First-principles data

amorphous InGaZnO4 (cooled at 270 K/ps), O atom (bonded to 2 In and 2 Zn; 3.78 Å from the defect) at interstitial H (charge -1; as H on metal; nearest metals In at 1.8 Å, Zn at 2.0 Å, Zn at 2.5 Å, Ga at 3.2 Å and Zn at 3.2 Å) / r2SCAN (remark: such values missed their lab check; a learned potential made the glass; usually not the lowest form at this charge; includes a lasting rearrangement of the glass) / NQCC C_Q for ¹⁷O 4.47 MHz / EFG asymmetry parameter η 0.71
alpha-MgPd₃ (I4/mmm), relaxed using the r2SCAN functional / r2SCAN + SOC + Boltzmann transport with a constant mean free path (remark: not checked against measurements) / transverse Lorentz-force magnetoresistance Δρ/ρ (mean over three axes, B × MFP = 100 T nm) 2.2 % / transverse Lorentz-force magnetoresistance Δρ/ρ (mean over three axes, B × MFP = 1000 T nm) 53 % / longitudinal orbital MR (three-axis average, field × mean free path = 100 T nm) 0.80 % / longitudinal orbital MR (three-axis average, field × mean free path = 1000 T nm) 16 %